Computed values

Within r2SCAN+rVV10, SiH3(NMe2) adsorbed on bare TiN(111), ending in Ti (molecular adsorption, coverage 1.08 nm⁻²) (remark: the slab's magnetism is unchecked; the slab's magnetism is probably much exaggerated; at best metastable, as a reacted form is lower in r2SCAN+rVV10) is found to have a slab deformation energy of 0.05 eV, an adsorbate preparation energy of 2.07 eV, an interaction energy of adsorbate and substrate frozen in their adsorbed geometries of -5.56 eV and a nonlocal dispersion component of E_ads of -0.49 eV. One impact of a neutral 15 eV He atom on bare W(100) (incident along the normal, on a line that passes 0.77 Å from W at the top and 1.23 Å from W 1.5 Å below the top, slab at 0 K, depths below the host's highest atom, negative above it) was studied in r2SCAN molecular dynamics (remark: one trajectory, not a mean), where its instantaneous projectile kinetic energy (t = 0.5 fs) equals 14.94 eV, its instantaneous projectile kinetic energy (t = 2.9 fs) equals 14.85 eV, its instantaneous projectile kinetic energy (t = 5.3 fs) equals 14.65 eV, its instantaneous projectile kinetic energy (t = 7.8 fs) equals 13.75 eV, its instantaneous projectile kinetic energy (t = 11.1 fs) equals 5.18 eV and its instantaneous projectile kinetic energy (t = 14.1 fs) equals 11.22 eV. Within ωB97M-V/SMD//B3LYP-D4 with no outer waters, aqueous-phase [MnO2(OH)2] (tetrahedral, doublet) is found to have a WBI for the terminal Mn–oxo bond of 1.64 and a bond order between manganese and coordinated OH⁻ from Wiberg analysis of 0.79. Within PBEsol (partly with r2SCAN force constants) + T-matrix and Boltzmann transport, Ni on Al's site in alpha-Al2O3 [R-3c] (charge +1, no free-carrier scattering, 1e20 defects/cm³) (remark: the same calculation in r2SCAN missed its lab check on dopants that give free carriers; the defect's scattering is probably a little low) is found to have a lattice thermal conductivity perpendicular to the c axis at 300 K of 33.0 W/(m·K) and a lattice contribution to the thermal conductivity in the c direction at 300 K of 33.6 W/(m·K).